- AlTi4Si2N8 in R-3m, #166: r²SCAN bandwidth of hyperbolic dispersion 0.81 eV, chroma C* 26, lightness L* 62, CIE a* -5, b* value 26, minimum plasma energy over polarizations 0.10 eV
- KMgHF2 in P-3m1, #164: r2SCAN+rVV10 bulk modulus B_0 62 GPa
- CuAlGeSiAs4 in I-4, #82: HSE computed minimum direct energy gap 1.52 eV, density 4.70 g/cm^3, energy relative to the most stable decomposition products 1 meV atom⁻¹
- NiPtO4 in P4122, #91: r2SCAN+U computed E_gap 1.43 eV
- Sc2WO6 in P21/c, #14: r2SCANh E_f -3.16 eV per atom
- RhPdP(1 1 0) in F-43m, #216: GGA-PBEsol electron work function 4.90 eV
- Na2ZrS3 in C2/m, #12: B3LYP computed minimum direct energy gap 3.30 eV, density 2.96 g/cm^3, energy relative to the most stable decomposition products -115 meV atom⁻¹
- CuNb3O8 in P-1, #2, temperature: 300: HSE κ_L along the highest-κ_L direction (BTE, HSE06, 300 K) 9.22 W/mK, orientation-averaged phonon thermal conductivity at room temperature excluding phonon-isotope scattering (BTE with the HSE06 hybrid functional) 6.57 W/mK, τ_4ph⁻¹/τ_tot⁻¹ for heat-carrying phonons at room temperature (HSE06, Boltzmann equation) 9.0 %, MFP below which phonons contribute 50% of κ_lat at room temperature (HSE06, BTE) 16.0 nm, lattice contribution to the a-axis thermal conductivity at room temperature (HSE06 + BTE) 7.74 W/mK, κ_L along b at room temperature (BTE, HSE06) 8.70 W/mK